DFT results

formula, space group, system, functional, energy of substitution [eV]
Ir3Co, "P-6m2, No. 187", "point defect Al_{Co}, 1 out of 9", r²SCAN, -1.5